Computed values

unpassivated Pt(111) surface, reaction MoCl5 → MoCl4* + Cl* (dissociative adsorption), 1.07 nm² cell
functional: r2SCAN+rVV10
remark: its electronic state is in doubt
TS bond length of the Mo–Cl bond that is cleaved: 3.59 Å
minimum possible magnitude of the imaginary frequency at the saddle point: 48 cm⁻¹